Calculations on orthorhombic BiCa$_4$SSb (Cmcm) with r²SCAN+rVV10 yield a Bi 6s PDOS per atom integrated over occupied states of 1.8, a DOS-weighted average of E − E$_{VBM}$ over occupied Bi 6s states of -10.00 eV, a Bi 6p PDOS per atom integrated over occupied states of 4.9, a DOS-weighted average of E − E$_{VBM}$ over occupied Bi 6p states of -1.40 eV, a Sb 5s PDOS per atom integrated over occupied states of 1.8 and a DOS-weighted average of E − E$_{VBM}$ over occupied Sb 5s states of -8.39 eV.